Calculated properties

crystal & symmetry & system & theory & remark & result \\
\hline
Hg₂CdMgSe₄ & P3m1, trigonal & P3m1 chemical order, 40% hetero-pairs & r²SCAN & - & V/N 28.6 Å3/atom \\
RhPbF₆ & R-3, rhombohedral & lattice fixed to that of SnRhF₆ & BEEF-vdW & - & net spin moment 0.12 μB/atom \\
Sc₂AsSb & R-3m, rhombohedral & - & HSE03 & doubtful: it includes the strain energy of another functional's geometry & structural energy difference relative to the P63/mmc form 12.61 meV per atom \\
Al₃Cu₃MoNb & Pmm2, orthorhombic & -1.2% axial strain in the [001] direction & PET-OMAD-S (machine-learned potential) & - & V/N 14.1 Å3/atom \\
BeCd₃SSe₃ & P3m1, trigonal & - & SCAN0 & - & calculated band gap 2.72 eV \\
Nb₂TaSi₆ & I2₁2₁2₁, orthorhombic & I212121 chemical order, 67% hetero-pairs & HSE & - & near-Fermi-level density of states (DOS, window half-width ≈ 0.4 eV) 0.254 states/eV per atom \\
TcCaF₆ & P312, trigonal & - & r²SCAN & - & calculated band gap 0.00 eV \\
Co₂Ir & P-3m1, trigonal & +0.8% isotropic strain within the (0001) plane & LDA & - & net spin moment 0.00 μB/atom \\
HfLu₂SrO₆ & R-3, rhombohedral & +2% biaxial strain in (0001), no Poisson relaxation & HSE & doubtful & hole conductivity effective mass (directional harmonic mean) 3.244 m₀ \\
indium selenide bromide & P6₃mc, hexagonal & - & vdW-DF3-opt2 & doubtful: the cell is unstable against strain in DFT & bulk elastic modulus 25 GPa \\
AgWZr₂ & P4/mmm, tetragonal & - & HSE & doubtful: it includes the strain energy of another functional's geometry & ΔEf 0.04 eV/atom \\
Ti2In3 & P4/m & - & MACE-MPA-0 (machine-learned potential) & - & VRH shear modulus G 42.72 GPa; Young's modulus E in the Hill approximation 110.2 GPa; elastic constant C11 135.2 GPa; elastic constant C12 56.07 GPa; elastic constant C13 69.62 GPa; elastic constant C33 128.9 GPa \\